Simulation summary

Calculations on YCuGaSi [Cmcm] with r²SCAN yield a ρ × λ of 19.2 10⁻¹⁶ Ω m², a ρ × λ (best axis) of 16.1 10⁻¹⁶ Ω m², a resistivity times electron mean free path along the axis where the product is largest of 26.1 10⁻¹⁶ Ω m² and a degree of current spin polarization (negative when minority-spin dominated) of 0.00 %.
Calculations on NbP2S8 [P-4n2] with strained cells' stresses (r2SCAN) yield a longitudinal elastic modulus (AMSET input) of 25 GPa.
With HSE, we obtain for HgGaAlGeP4 [P21] a net magnetic moment μ of 0.00 μB/atom.
With Boltzmann equation in r2SCAN+U, with O's mass set to 63.5, we obtain for CuO [P42/mmc] (temperature: 300, mass of: O, mass: 63.5) a r2SCAN+U BTE mode-averaged phonon linewidth normalized by frequency at 300 K with mass substitution on one element of 0.78 %, a fraction of κ_L due to wave-like tunneling at 300 K from the r2SCAN+U Boltzmann transport equation with one element's atomic mass altered of 0.79 %, a ratio of four-phonon to total scattering for heat-transporting modes at T = 300 K in an r2SCAN+U BTE calculation with the mass of one atomic species altered of 8.9 % and a phonon MFP at 50% κ_L accumulation at 300 K from the r2SCAN+U BTE with the atomic mass of one element modified of 58.8 nm.